{"formula": "ordered In0.8Al0.2P0.8As0.2", "sg": "Cm, no. 8", "case": "neutral P antisite on the In site (site 4 of 4), 30-site supercell, all Δμ = 0 relative to the elemental phases", "xc": "MACE-MPA-0 (machine-learned potential)", "E_f [eV]": 1.6}
{"formula": "MgCd3Zn2O6", "sg": "P3m1", "case": "neutral O vacancy (site 3 of 6), 36-atom cell, from the pure elements", "xc": "SevenNet-0 (machine-learned potential)", "E_f [eV]": 2.6}
{"formula": "NbC", "sg": "F-43m, no. 216", "case": "neutral C self-interstitial, supercell size: 32 atoms, chemical potential limit: Nb-rich", "xc": "GGA-PBE", "E_f [eV]": 1.7}
{"formula": "KBe2BO3F2", "sg": "R32, no. 155", "case": "neutral B-site vacancy, 36-site supercell, all Δμ = 0 relative to the elemental phases", "xc": "SevenNet-l3i5 (machine-learned potential)", "E_f [eV]": 11.1}